Calculated properties

A neutral Pd vacancy in MoPd2 (space group I4/mmm) (27-atom cell, Pd-rich) was studied in DFT (PBEsol), where its defect formation energy equals 2.4 eV.
Within DFT (r2SCAN), In-site Al (Al_In) in hexagonal Na3Ca3InP4 (sodium calcium indium phosphide) (space group P63mc) (1 in 4) is found to have a unit-cell edge length a of 9.307 angstrom, a unit cell dimension c of 7.082 angstrom, a mean dopant-site bond length (CN = 4) of 2.392 angstrom and a relative change in mean atomic volume of -1.317 %.
trigonal SrCa2N2 (strontium calcium nitride) (space group P-3m1) was studied in hybrid DFT (HSE06), where its unit-cell edge length a equals 3.965 angstrom, its unit cell dimension c equals 6.787 angstrom, its mass density equals 3.519 g/cm3, its avg. NN distance rNN equals 2.477 angstrom and its separation of the closest pair of atoms equals 2.378 angstrom.
Within DFT (LDA), hexagonal Cu11Al intermetallic (space group P-62m) (remark: doubtful) is found to have a DOS near EF (about ±0.4 eV) of 0.271 states/eV per atom.
trigonal YScCu2O4 (yttrium scandium copper oxide) (space group P-3m1) was studied in r²SCAN+rVV10, where its volume equals 14 Å³/atom.
rhombohedral Co3Ag3Cu intermetallic (space group R3m) was studied in PET-OMat-S (machine-learned potential), where its volume equals 14 Å³/atom.
Within DFT (PBEsol), a neutral H vacancy (site 4 of 4) in ZnN2H4Te (space group P21) (32-atom cell) is found to have a M_tot per cell of 1 μ_B.
La2Pd6Sn (space group P-3) was studied in HSE12s (remark: doubtful: the average over energy may be far from the value at the Fermi level itself, and can even change the other way), where its DOS near EF (about ±0.4 eV) equals 0.478 states/eV per atom.
A neutral Si-on-Ge antisite defect (Si_Ge) (site 1 of 4) in trigonal Ge4SiSn7 (space group P3m1) (36-atom cell) was studied in hybrid DFT (HSE06), where its DOS near EF (about ±0.4 eV) equals 0.067 states/eV per atom.
A 2D sheet of monoclinic CuSO4 (copper sulfate) (space group P21/m) (3 layers) was studied in HSE06+D3(BJ) (remark: not the ground state), where its hole effective mass mh* harmonically averaged over directions equals 2.234 m_0 and its highest spin moment of any atom equals 0.753 μ_B.
A (11-20) slab of trigonal RbLiSnCl6 (rubidium lithium tin chloride) (space group P312) (6.5 Å film) was studied in DFT (r2SCAN), where its ionisation energy equals 7.8 eV.
Nb substituting for Ta in ScTa2Fe9 (space group C2/m) (1 in 6) was studied in DFT (r2SCAN) (remark: doubtful: it includes the strain energy of another functional's geometry), where its ΔE_sub equals 0.2 eV.